{"formula": "an O vacancy with added 2 H near the interface of amorphous Al2O3 on bixbyite In2O3(001)", "case": "1.2 Å into the amorphous Al2O3 from interface 1", "xc": "HSE06", "remark": "one site in one model; shallow levels aren't counted; the passivant doesn't stay bonded at the defect; includes a wider rearrangement of the stack; its depth differs with its charge", "stable charge state across the band gap of bixbyite In2O3 [e]": 4}